First-principles data

Crystal; System; Functional; Remark; Result
amorphous phase of In-Ga-Zn-O with 2:3:1 cation stoichiometry; O atom (neighbours In at 2.05 Å (which has 5 O), In at 2.08 Å (6 O), In at 2.13 Å (6 O)), quenched, defect-free, sample ID 5, 1 eV broadening applied, energy calibrant: measured ZnO peak; r2SCAN with half a core hole; "such values missed their lab check; a learned potential made the glass"; "O K-edge XANES onset energy at σ = 0.25 Mb 531.10 eV; normalized first moment of the O K-edge XAS spectrum over 528–548 eV 538.48 eV; energy of the 1st of 2 peaks in the oxygen K-edge X-ray absorption spectrum 532.7 eV; O K-edge absorption peak energy (2nd of 2 peaks) 537.2 eV"
hydroxylated monoclinic HfO2(001) surface (7.6 bridging OH/nm²); C atom (bonded to 3 H and C) of intact adsorbed EtOH, adsorbed at an areal density of 0.95/nm²; HSE06 ΔSCF on r2SCAN+rVV10 geometries; its lab check passed, but had no case like this; C 1s core ionization energy (relative to the vacuum level of the surface with no adsorbate, calibrated using one experimental peak) 290.63 eV